Computed values

Task: estimate the DFT (PBEsol) result for Cs₄IF₃ in Pm3̄m, no. 221.
Answer: mean electronic relative permittivity 2.413, long-wavelength refractive index (mean over directions) 1.553 and birefringence (extraordinary less ordinary index) 0.000

Q: What does r2SCAN+D4 give for Li₄CuNBrCl in Imm2, no. 44 (+1% equibiaxial strain in (010), other strain components zero)?
A: The mean electronic relative permittivity is 3.989 and the long-wavelength refractive index (mean over directions) is 1.997.

Q: What does DFT (PBEsol) give for KNaS2O5 in P21/m?
A: The mean electronic relative permittivity is 2.342 and the long-wavelength refractive index (mean over directions) is 1.530.

Q: What does DFT (PBEsol) give for MgZn3Ge2O8 in R-3m?
A: The mean electronic relative permittivity is 4.356, the long-wavelength refractive index (mean over directions) is 2.087 and the birefringence (extraordinary less ordinary index) is 0.028.

Q: What does DFT (r2SCAN) give for BeZnTe₂ (beryllium zinc telluride) in Pmc2₁, no. 26?
A: The mean electronic relative permittivity is 7.273 and the long-wavelength refractive index (mean over directions) is 2.697.

Task: estimate the DFT (PBEsol) result for GaB4N3P2 in Imm2 (remark: doubtful).
Answer: mean electronic relative permittivity 7.957, mean lattice thermal conductivity at 300 K 7.822 W/(m K), mean lattice thermal conductivity at 300 K with a single isotope of each element 7.983 W/(m K) and long-wavelength refractive index (mean over directions) 2.821

Q: What does DFT (r2SCAN) give for Cs₂PdH₄ (cesium palladium hydride) in P4₂/mnm, no. 136?
A: The mean electronic relative permittivity is 2.787, the long-wavelength refractive index (mean over directions) is 1.669 and the birefringence (extraordinary less ordinary index) is 0.016.

Q: What does DFT (PBEsol) give for SrGeF6 in R-3?
A: The mean electronic relative permittivity is 1.966, the long-wavelength refractive index (mean over directions) is 1.402 and the birefringence (extraordinary less ordinary index) is 0.005.